Task: estimate the r²SCAN-D4//ωB97X-D3(BJ) result for the gas-phase dissociative electron attachment e⁻ + SnMe3(NHMe) → SnMe2(NHMe) + CH3⁻ (remark: not checked against measurements).
Answer: thermodynamic energy threshold E_thr at 0 K 2.62 eV

Task: estimate the ωB97M-V//ωB97X-D3(BJ) result for the gas-phase DEA channel MoO2Cl2(OH2) + e⁻ → MoOCl2(OH2)⁻ (as loosely bound fragments) + O (remark: not checked against measurements).
Answer: thermodynamic energy threshold E_thr at 0 K 3.53 eV

Task: estimate the r²SCAN-D4//ωB97X-D3(BJ) result for the gas-phase dissociative electron attachment e⁻ + SeEtCl → SeEt + Cl⁻ (remark: not checked against measurements).
Answer: thermodynamic energy threshold E_thr at 0 K -0.87 eV

Q: What does PBE0-D3(BJ)//ωB97X-D3(BJ) give for the gas-phase dissociative electron attachment e⁻ + GeMe3(NCO) → GeMe3 + NCO⁻ (remark: not checked against measurements)?
A: The thermodynamic energy threshold E_thr at 0 K is 1.07 eV.